First-principles data

[LAK on r2SCAN geometries] low-density non-crystalline InGaZnO4 (mass density 5.24 g/cm³), O atom (bonded to 3 In and 1 Zn; to 2 In and 1 Zn without the defect; 3.87 Å from the defect) at interstitial H (charge -1; as a hydroxyl; nearest metals In at 2.5 Å, In at 2.7 Å, Zn at 2.8 Å, In at 2.8 Å and In at 3.1 Å) (remark: such values missed their lab check; a learned potential made the glass; metals trap two of the electrons, and in HSE06 such forms are almost never as stable as charge +1; includes a lasting rearrangement of the glass): quadrupole coupling C_Q of ¹⁷O = -1.68 MHz